Task: estimate the r2SCAN on r2SCAN+rVV10 geometries result for a free-standing (101) slab of polar orthorhombic (Pca21) Hf<sub>0.5</sub>Zr<sub>0.5</sub>O<sub>2</sub> with 12 cation layers (polar axis along c, alternating Hf and Zr planes, 3 H<sub>2</sub>O adsorbed on each surface and 1 H⁺ transferred from the positive to the negative surface per 37 Å² cell) (remark: not checked against measurements).
Answer: specific surface energy (mean of both faces, relative to the crystal and free H2O at 0 K) -0.14 J/m², energy above the monoclinic bulk (space group P21/c), with H<sub>2</sub>O referenced to the free molecule at 0 K 27.2 meV per cation, polymorph energy of the bulk from which the slab was cut, measured from the monoclinic (P21/c) bulk 54.6 meV per cation and energy change per cell on H<sub>2</sub>O uptake, relative to the bare film (negative if favourable) -10.117 eV

Q: What does one-shot HSE06 on r2SCAN+rVV10 orbitals and geometries give for an unsupported 8-cation-layer ZrO<sub>2</sub> (-101) slab cleaved from the monoclinic P21/c phase (O adatoms bound as peroxide, 1 per 35 Å² on each surface) (remark: not checked against measurements)?
A: The specific surface energy (mean of both faces, relative to the crystal and free O2 at 0 K) is 1.47 J/m², the energy above the monoclinic bulk (space group P21/c), with O<sub>2</sub> referenced to the free molecule at 0 K is 404.3 meV per cation, the adsorption energy per O atom as peroxide, relative to the bare film and O<sub>2</sub> (negative if favorable) is 0.215 eV and the change in ionization potential relative to the bare film (from the bulk VBM, averaged over both surfaces) is 0.95 eV.

Q: What does one-shot HSE06 on r2SCAN+rVV10 orbitals and geometries give for an unsupported 8-cation-layer HfO<sub>2</sub> (110) slab cleaved from the monoclinic P21/c phase (3 × (O → 2 F) per face per cell, cell area 38 Å²) (remark: not checked against measurements)?
A: The specific surface energy (mean of both faces, relative to the crystal and free HF and H2O at 0 K) is -0.64 J/m², the E − E<sub>ref</sub> (ref.: bulk monoclinic P21/c with isolated HF and H<sub>2</sub>O at 0 K) is -190.2 meV per cation, the total-energy change per oxygen atom of the bare film replaced by 2 F, with uptake of HF and release of H<sub>2</sub>O (exothermic if negative) is -1.702 eV and the change in ionization potential relative to the bare film (from the bulk VBM, averaged over both surfaces) is 3.73 eV.